Task: estimate the r2SCAN result for Co at the coincidence interface of Ru(0001) with Ti(0001) (one solute atom per 1.01 nm², matched at 16:13 surface cells, rotated by 13.9°, Ti strained by 2.2% and 2.2%) (remark: not checked against measurements; an idealized interface, with no sites tried inside the Ti).
Answer: segregation energy at the most stable site, relative to a substitutional site in bulk Ru (negative = favorable segregation) -0.53 eV

Q: What does r2SCAN give for BaAuSn₃ (space group I4mm) (after r2SCAN structural relaxation)?
A: The ρ₀λ product along a (constant mean free path approximation) is 19.0 ×10⁻¹⁶ Ω m², the ρ₀λ product along c (constant mean free path approximation) is 82.7 ×10⁻¹⁶ Ω m² and the ρλ product (constant mean free path, from the direction-averaged conductivity) is 25.5 ×10⁻¹⁶ Ω m².

Q: What does LDA give for polar Pca2₁ ZrO₂ containing Pr on 6.25% of cation sites together with compensating O-site vacancies on 1.56% of O sites (zero pressure, one Zr₃₀Pr₂O₆₃ SQS)?
A: The mean static dielectric constant at fixed strain is 25.6, the long-axis (a) static dielectric constant, strain-clamped is 21.6, the static dielectric constant along b at fixed strain is 26.9 and the static relative permittivity ε_r along the polar c-axis at constant strain is 28.2.

Q: What does rev-vdW-DF2 give for an ordered monolayer of the phosphonic acid C4H11O3P (R-PO(OH)2 → RPO3H* + ½ H2, R = butyl) on clean Au(111) (coverage 3.43 molecules nm⁻², 1 per surface cell) (remark: without the herringbone reconstruction)?
A: The N_gauche in the tails is 0 per cell, the average number of bonds between adsorbate and surface, N_b is 2 per molecule and the mean O_ads–Au_surf bond length is 2.29 Å.

Q: What does RPBE//rev-vdW-DF2 give for transfer of the P(CH₃)₃ ligand from adsorbed Cu(P(CH₃)₃) to the Cu(111) surface, giving Cu* and P(CH₃)₃* (remark: this method puts whole depositions too far uphill)?
A: The reaction energy E_rxn, non-interacting separate adsorbates is 0.54 eV.

Q: What does r²SCAN+rVV10 give for the reaction ZrI* + F* + HI(g) → ZrI2* + HF(g) at a top Zr atom (originally bonded to 6 F) on (100) surface of β-ZrF₄ (lateral cell area of 1.54 nm²) (remark: not checked against measurements)?
A: The ΔE of ligand uptake is 0.39 eV.

Q: What does RPBE//r²SCAN+rVV10 give for the reaction O-Hf(NMe2)3* → O-Hf(NMe2)(NMeCH2)* + HNMe2 (hydrogen transfer between ligands; following O-H* + Hf(NMe2)4 → O-Hf(NMe2)3* + HNMe2; the grafted Hf is bonded to two O of the surface) on hydroxylated monoclinic HfO2(-111), with 2.3 terminal OH and 2.3 bridging OH per nm² (1.31 nm² cell) (remark: not checked against measurements)?
A: The E_act is 1.56 eV, the ΔE‡_rev (adsorbed products) is 0.54 eV and the energetic span δE, max(E_j − E_i) with state j after state i, desorption included is 1.56 eV.

Q: What does r²SCAN on r²SCAN+rVV10 geometries give for a Ga atom (in CH3Ga; bonded to C, and to 3 Ir of the surface) of reacted GaMe3 (split into CH3Ga (on Ir) and 2 × CH3 (on Ir)) on Ir(111)-(2×2) with 0.25 ML of O in fcc sites (adsorbed at an areal density of 0.98/nm²) (remark: other products may be lower)?
A: The ground-state Bader charge of Ga is 0.99 e, the Bader charge on core-ionised Ga, counting the hole's positive charge is 0.99 e and the gain in QTAIM electron population of the adsorbate due to the core hole (exaggerates the charge transfer) is 0.98.

Task: estimate the r²SCAN+rVV10 result for the reaction Si-O + H2S → Si-SH + H-O of one molecule with one Si-O bond in amorphous SiO2 (at one 1.64 Å bond picked for a low product, with the attacked Si bonded to 4 O, and the leaving O to 2 Si at an angle of 128° to the bond) (remark: this method missed its lab check on reaction energies; a learned potential made the glass).
Answer: Gibbs free energy of reaction at 25 °C with each gas at 1 bar 0.58 eV, Gibbs free energy of reaction at 400 °C with each gas at 1 bar 1.18 eV and Gibbs free energy of reaction at 900 °C with each gas at 1 bar 1.94 eV

Task: estimate the LDA result for a 3-layer stack of WSi2N4 in AbBcBbA BcCaCcB CbBaBbC stacking (stacking listed bottom to top, anions in uppercase) (remark: not checked against measurements).
Answer: theoretical energy band gap 1.9 eV

Task: estimate the r²SCAN + dilute-defect thermodynamics with r²SCAN vibrations result for a V_Si center in ditantalum silicide (space group I4/mcm) (remark: this method missed its lab check on diffusion in compounds).
Answer: log₁₀ of the thermal-equilibrium defect concentration per lattice site at 400 °C at exact stoichiometry -18.9, log10 of the equilibrium defect concentration per lattice site at 400 °C with 0.2 at.% excess Si -29.7 and log10 of the equilibrium defect concentration per lattice site at 400 °C with 0.2 at.% excess Ta -4.0

Q: What does HSE06 (relaxed in HSE06) give for interstitial hydrogen in amorphous indium gallium zinc oxide (In:Ga:Zn = 1:3:6) (remark: a learned potential made the glass; not checked against measurements)?
A: The site-to-site spread (SD) of the lowest single-hop O–O proton transfer barrier, q = +1 is 0.22 eV.

Task: estimate the r2SCAN result for an H atom (of a hydroxyl; nearest O at 0.979 and 1.97 Å; its O has In at 2.13 Å (which has 5 O), In at 2.19 Å (6 O)) at interstitial H (charge +1; as a hydroxyl; nearest metals Zn at 2.3 Å, In at 2.5 Å, In at 2.6 Å, Ga at 2.8 Å and Zn at 3.0 Å) in a-InGaZnO₄ (remark: such values missed their lab check, which had only other elements; a learned potential made the glass).
Answer: nuclear quadrupole coupling constant C_Q of ²H 0.252 MHz and η (EFG) 0.09

Q: What does HSE06 give for Gd on Zr's site in ZrSiO4 (space group I41/amd)?
A: The closest gadolinium–oxygen distance, charge state +1 is 2.16 Å, the off-center distance of the Gd dopant, charge state +1 is 0.21 Å, the closest gadolinium–oxygen distance, charge state -1 is 2.25 Å and the off-center distance of the Gd dopant, charge state -1 is 0.00 Å.

Task: estimate the a collision-limit estimate on ωB97M-V//PBE0-D3(BJ) result for the gas-phase reaction Cr(CO)5 → Cr(CO)4 + CO (remark: not checked against measurements).
Answer: log10(k∞,max/s⁻¹) at 200 °C 1.7, log10(k∞,max/s⁻¹) at 300 °C 4.6 and log10(k∞,max/s⁻¹) at 400 °C 6.6

Q: What does optB88-vdW//rev-vdW-DF2 give for the fragmentation of adsorbed AlH(CH₃)₂ into AlH(CH₃) and CH₃ adspecies on Al-terminated Al₃Ti(110) (remark: the same calculation in rev-vdW-DF2 missed its lab check; no saddle was found on the path; the top lies below the separated reactants or products)?
A: The energy barrier of the proposed pathway from the adsorbed reactant is 0.00 eV and the barrier along the proposed path, relative to the gas-phase reactant is -1.43 eV.

Q: What does r²SCAN+rVV10 give for the reaction Hf(OiPr)4 → Hf(OiPr)3* + OiPr* (Hf(OiPr)4 = tetraisopropoxohafnium) on clean W(110) (lateral cell area: 1.48 nm²) (remark: not checked against measurements)?
A: The ΔE_rxn (separated reactants → adsorbed products, surface annealed) is -3.89 eV.

Task: estimate the scalar-relativistic PBE0 result for a neutral Br atom interacting with a neutral Ba atom in vacuum (lowest electronic state found, relative to the separated-atom limit) (remark: not checked against measurements).
Answer: interaction energy ΔE_int at 1.3 Å 80.87 eV, interaction energy ΔE_int at 1.4 Å 56.51 eV, interaction energy ΔE_int at 1.5 Å 39.17 eV, interaction energy ΔE_int at 1.6 Å 26.56 eV, interaction energy ΔE_int at 1.8 Å 11.11 eV and interaction energy ΔE_int at 2 Å 3.057 eV

Q: What does PBEsol ΔSCF on r²SCAN+rVV10 geometries give for a surface Si atom (bonded to H, 4 Ni and Si; 0.2 Å above the adsorbate-free surface's top heavy atom) beside reacted EtSH (split into C2H5S (on Si) and H (on Si)) on bare NiSi(010), in the setting Pnma, whose b is the shortest axis (coverage 0.89 per nm²) (remark: its lab check passed, but had no case like this; the thin slab distorts; the surface is metastable, as it has a lower form; other products may be lower)?
A: The Si 2p3/2 BE (vs. E_F, one-point calibration to experiment) is 99.34 eV and the ΔBE(Si 2p3/2) vs. the substrate peak is -0.43 eV.

Task: estimate the HSE06 result for a C_N center in wurtzite aluminum nitride (total magnetic moment 1 μB for q = 0 and 0 μB for q = -1) (remark: this level is far from its measurements; such energies were too low in their lab check).
Answer: vertical photoluminescence energy for electron capture at charge 0 3.11 eV, vertical photoionization energy for electron emission from charge state -1 4.67 eV, vertical PL energy, valence band hole captured by the defect at q = -1 0.93 eV and E_opt (vertical), hole photoionization to the valence band from charge 0 2.49 eV

Task: estimate the PBE0-D3(BJ)//ωB97X-D3(BJ) result for the gas-phase dissociation InH2(NEt2) → InH(NEt2) + H (remark: not checked against measurements).
Answer: bond dissociation energy D_0 2.89 eV

Q: What does PBEsol on HSE06 geometries give for N on O's site in α-Al2O3 (space group R-3c) (charge +2, spin 1/2, about C1 symmetry, nucleus: N with 1 O at 1.44 Å and 3 Al at 1.96 to 2.11 Å, part of the defect and with the most spin)?
A: The a_iso(¹⁴N) is 21.2 MHz, the ¹⁴N anisotropic hyperfine constant b (A∥ = a + 2b) is 33.7 MHz, the ¹⁴N nuclear quadrupole coupling constant is -6.98 MHz and the integrated spin magnetization in the atom's Voronoi volume is 0.628 electrons.

Q: What does transition-state theory on optB88-vdW//r²SCAN+rVV10 give for the reaction Hacac → C5H7O2* + H* (by C-H scission, with further changes of bonds; Hacac = acetylacetone (enol)) on bare Pt(111) (1.07 nm² cell, gas at 10 Pa) (remark: r2SCAN+rVV10 missed its lab check on sticking probabilities; its electronic state is in doubt; with estimated vibrations)?
A: The log10[k(250 °C)/s⁻¹] for the adsorbed precursor state reacting is 6.7.

Task: estimate the r²SCAN-D4/SMD//B3LYP-D4 result for the aqueous cleavage of the Si-H bond of Si(SiH3)(PH2)(OH)-H (a cluster model of silicon with phosphorus) by OH⁻ (3 additional explicit water molecules, 1 M etchant, associative mechanism) (remark: this method missed its lab check).
Answer: Gibbs free energy of the reactant complex relative to the separated reactants at 25 °C -22.0 kJ/mol, Gibbs energy of activation for TS1 measured from the separated reactants (Si-O formation and H transfer, 25 °C) 33.2 kJ/mol, free energy of intermediate 1 (adduct) at 25 °C with respect to the separated reactants 1.4 kJ/mol, ΔG of TS2 vs. separated reactants (Si–H cleavage, 25 °C) 29.2 kJ/mol, second-intermediate free energy referenced to the free reactants (bond broken, entering group bonded to the centre, 25 °C) 7.1 kJ/mol and ΔG‡ for H transfer via TS3 measured from the separated reactants at 25 °C 2.7 kJ/mol

Task: estimate the transition-state theory on rev-vdW-DF2//r²SCAN+rVV10 result for MoO2Cl2 adsorbed on a full inhibitor layer of (dimethylamino)trimethylsilane (bound by SiMe3(NMe2) + H* → SiC3H9* + C2H7N; 3.4 per nm²), less one molecule per cell, on Si(100)-(2×1), with one OH and one H on each dimer, and every OH on the same side of the row (1.18 nm² cell) (remark: not checked against measurements; with estimated vibrations).
Answer: log10 of the rate constant for non-dissociative desorption in s⁻¹ at 250 °C 11.9

Task: estimate the B2GP-PLYP-D3(BJ)//ωB97X-D3(BJ) result for the gas-phase dissociative ionization e⁻ + Sn(NHMe)(NEtMe) → Sn(NEtMe) + NHMe⁺ (rearranged) + 2 e⁻ (remark: not checked against measurements).
Answer: minimum energy thermochemically required for the reaction at 0 K 8.86 eV

Task: estimate the r²SCAN-D4//ωB97X-D3(BJ) result for S⁻ production by DEA to gas-phase WSCl₂ with WCl₂ as the neutral fragment (remark: not checked against measurements; a ground state's spin is unsure).
Answer: minimum energy thermochemically required for the reaction at 0 K 3.61 eV

Q: What does transition-state theory on ωB97M-V//PBE0-D3(BJ) give for the gas-phase reaction CrO2Cl2 + NH3 → CrO2Cl(NH2) + HCl (remark: not checked against measurements; the barrier from the reactants' complex may be much higher)?
A: The log10 of the pseudo-first-order rate constant in s⁻¹ at 100 Pa of co-reactant and 200 °C is -5.8, the log10 of the pseudo-first-order rate constant in s⁻¹ at 100 Pa of co-reactant and 300 °C is -4.3 and the log10 of the pseudo-first-order rate constant in s⁻¹ at 100 Pa of co-reactant and 400 °C is -3.2.

Q: What does RPBE ΔSCF on r²SCAN+rVV10 geometries give for a surface Mo atom (bonded to 10 Mo, and to 2 C of the adsorbate; level with the adsorbate-free surface's top heavy atom) beside the adsorbed product of the step W(CO)6 → W(CO)5* + CO* on clean Mo(110) (adsorbed at an areal density of 0.89/nm²) (remark: its lab check passed, but had no case like this; the product may have lower forms)?
A: The Mo 3d5/2 BE (vs. E_F, one-point calibration to experiment) is 227.58 eV and the ΔBE(Mo 3d5/2) vs. the substrate peak is -0.32 eV.

Q: What does r²SCAN with HSE06 band edges give for a Tiᵢ center in zeta-niobium pentoxide (each chemical potential set to the energy per atom of the pure element) (remark: a lower state may be missing; not checked against measurements)?
A: The energy of defect formation with the Fermi level at the gap centre is -8.02 eV and the thermodynamically stable charge state at E_F = E_VBM + E_g/2 is 4 e.

Task: estimate the HSE06 (partly with r²SCAN force constants) + T-matrix and Boltzmann transport result for a Feᵢ center in zinc-blende Ge₀.₅Si₀.₅ (space group F4̄3m) (neutral defect with 2 unpaired electrons, host modeled as ordered) (remark: the same calculation in r2SCAN missed its lab check; leaves out scattering by the defect's spin or reorientation; from a small supercell, whose images affect the defect strongly; the real, disordered material conducts heat much less well).
Answer: threshold defect concentration (10% decrease in lattice thermal conductivity κ_lat, 300 K) 1.1e+19 per cm³ and threshold defect concentration (50% decrease in lattice thermal conductivity κ_lat, 300 K) 1.4e+20 per cm³

Task: estimate the r²SCAN + a Boltzmann size-effect model result for Pd₂B (space group Pnnm) (monocrystalline, zero surface specularity, mean over crystallographic orientations) (remark: not checked against measurements; its bulk resistivity comes from a calculation that missed its lab check).
Answer: resistivity of a 5 nm wide square wire at 295 K 44.3 μΩ·cm, resistivity of a 10 nm wide square wire at 295 K 28.7 μΩ·cm, resistivity of a 20 nm wide square wire at 295 K 20.8 μΩ·cm and resistivity of a 50 nm wide square wire at 295 K 16.2 μΩ·cm